Computed values

Calculations on the aqueous cleavage of the Si-N bond of Si(OH)2F-NHSiH3 (a cluster model of silicon nitride) by H2F3⁻ (3 further explicit waters, etchant at 1 mol/L, an alternative to the lowest path found, associative path) with LC-ωPBE-D3(BJ)/SMD//B3LYP-D4 (remark: this method missed its lab check; ωB97M-V's Si-N barriers are far below those from measured etch rates) yield a largest free energy barrier at 25 °C measured from the reactants or any preceding minimum of 50.0 kJ/mol. Calculations on hydrolysis of the Si–Ge bond in the SiGe cluster model SiF<sub>3</sub>-Ge(SiH<sub>3</sub>)<sub>3</sub> by H2O in aqueous solution (3 further explicit waters, in pure water, associative path) with ωB97M-V/C-PCM//B3LYP-D4 (remark: this method missed its lab check; ωB97M-V's barriers for Ge and SiGe are far above those from measured etch rates) yield a largest free energy barrier at 25 °C measured from the reactants or any preceding minimum of 77.0 kJ/mol and a base-10 logarithm of the per-bond Eyring rate (s⁻¹) in neat water at 25 °C of -0.7. Calculations on F⁻-mediated splitting of SiF<sub>3</sub>-OSi(OH)<sub>3</sub> (SiO<sub>2</sub> model cluster) at its Si–O bond under aqueous conditions (no further explicit waters, etchant at 1 mol/L, associative path) with PBE0-D3(BJ)/SMD//B3LYP-D4 (remark: this method missed its lab check; rough, as its top isn't a saddle; with so few waters the barrier may be far off) yield a largest free energy barrier at 25 °C measured from the reactants or any preceding minimum of 142.7 kJ/mol and a log10 of the reaction rate per bond in 1/s from the Eyring equation at 25 °C with 1 M etchant of -12.2. Calculations on aqueous Si-Si bond oxidation by H<sub>2</sub>O<sub>2</sub> with added HCl in the SiH<sub>2</sub>F-SiH<sub>3</sub> cluster used to model silicon (3 further explicit waters, etchant at 1 mol/L, its parts already together, one-step oxidation) with r2SCAN-D4/SMD//B3LYP-D4 (remark: this method missed its lab check) yield a largest free energy barrier at 25 °C measured from the reactants or any preceding minimum of 55.8 kJ/mol and a log₁₀(k<sub>TST</sub>/s⁻¹) per bond (25 °C, [preassociated etchant] = 1 M) of 3.0. With ωB97M-V/SMD//B3LYP-D4, we obtain for aqueous-phase rupture of the Ge–Si linkage in Ge(SiH<sub>3</sub>)<sub>2</sub>(OH)-SiH<sub>3</sub>, a cluster mimicking SiGe, by OH⁻ in the presence of N(CH<sub>3</sub>)<sub>4</sub>⁺ (3 further explicit waters, etchant at 1 mol/L, its parts already together, associative path) (remark: this method missed its lab check; ωB97M-V's barriers for Ge and SiGe are far above those from measured etch rates) a largest free energy barrier at 25 °C measured from the reactants or any preceding minimum of 84.2 kJ/mol and a log₁₀(k<sub>TST</sub>/s⁻¹) per bond (25 °C, [preassociated etchant] = 1 M) of -2.0. Calculations on the aqueous cleavage of the Ga-O bond of Ga(OH)2(H2O)-OGa(OH)2(H2O) (a cluster model of Ga2O3) by acid hydrolysis with H3O⁺ (3 further explicit waters, etchant at 1 mol/L, hydrolysis) with ωB97M-V/SMD//B3LYP-D4 (remark: this method missed its lab check; the metal has fewer neighbors than in many solids, so may react far more easily than its film; the metal may hold too few waters; ωB97M-V's barriers on metals are below measured ones; forms with a further bridge, which can be much lower, were left out) yield a largest free energy barrier at 25 °C measured from the reactants or any preceding minimum of 41.8 kJ/mol and a log10 of the reaction rate per bond in 1/s from the Eyring equation at 25 °C with 1 M etchant of 5.5. With DLPNO-CCSD(T)/CBS//B3LYP-D4 plus ωB97M-V/SMD solvation, we obtain for the Si-N cleavage reaction in silicon nitride wet etching by aqueous HF<sub>2</sub>⁻ (model cluster Si(OH)<sub>3</sub>-NH<sub>2</sub>) (1 further explicit water, etchant at 1 mol/L, associative path) (remark: this method missed its lab check; with so few waters the barrier may be far off; ωB97M-V's Si-N barriers are far below those from measured etch rates) a largest free energy barrier at 25 °C measured from the reactants or any preceding minimum of 49.8 kJ/mol and a log10 of the reaction rate per bond in 1/s from the Eyring equation at 25 °C with 1 M etchant of 4.1. With PBE0-D3(BJ)/SMD//B3LYP-D4, we obtain for the aqueous cleavage of the Si-N bond of Si(NHSiH3)2(NH2)-NH2 (a cluster model of silicon nitride) by HF with H3PO4 (3 further explicit waters, etchant at 1 mol/L, its parts already together, an alternative to the lowest path found, associative path) (remark: this method missed its lab check; ωB97M-V's Si-N barriers are far below those from measured etch rates) a largest free energy barrier at 25 °C measured from the reactants or any preceding minimum of 45.9 kJ/mol. Calculations on the HF-promoted aqueous-phase hydrolysis of the Si-O linkage in the Si(OSiH<sub>3</sub>)<sub>3</sub>-OH cluster representing SiO<sub>2</sub> (3 further explicit waters, etchant at 1 mol/L, an alternative to the lowest path found, associative path) with ωB97M-V/SMD//B3LYP-D4 (remark: this method missed its lab check) yield a largest free energy barrier at 25 °C measured from the reactants or any preceding minimum of 86.2 kJ/mol. Calculations on the hydrolytic Si–N bond cleavage in the silicon nitride model cluster Si(NH<sub>2</sub>)<sub>3</sub>–N(SiH<sub>3</sub>)<sub>2</sub> by water with CH₃COOH assistance in the aqueous phase (3 further explicit waters, etchant at 1 mol/L, an alternative to the lowest path found, associative path) with r2SCAN-D4/SMD//B3LYP-D4 (remark: this method missed its lab check; ωB97M-V's Si-N barriers are far below those from measured etch rates) yield a largest free energy barrier at 25 °C measured from the reactants or any preceding minimum of 59.3 kJ/mol. Calculations on the aqueous cleavage of the Mo-O bond of MoO2(OH)-OMoO2OH (a cluster model of MoO3) by water (2 further explicit waters, in pure water, hydrolysis) with r2SCAN-D4/SMD//B3LYP-D4 (remark: this method missed its lab check; the metal has fewer neighbors than in many solids, so may react far more easily than its film; the metal may hold too few waters; ωB97M-V's barriers on metals are below measured ones; forms with a further bridge, which can be much lower, were left out) yield a largest free energy barrier at 25 °C measured from the reactants or any preceding minimum of 33.9 kJ/mol and a base-10 logarithm of the per-bond Eyring rate (s⁻¹) in neat water at 25 °C of 6.8. Calculations on the HF<sub>2</sub>⁻-induced splitting of the Si–Si linkage in SiHF<sub>2</sub>-SiH<sub>3</sub> (a molecular model of silicon) in water with NH<sub>4</sub>⁺ present (3 further explicit waters, etchant at 1 mol/L, its parts already together, an alternative to the lowest path found, associative path) with DLPNO-CCSD(T)/CBS//B3LYP-D4 plus ωB97M-V/SMD solvation (remark: this method missed its lab check) yield a largest free energy barrier at 25 °C measured from the reactants or any preceding minimum of 78.4 kJ/mol.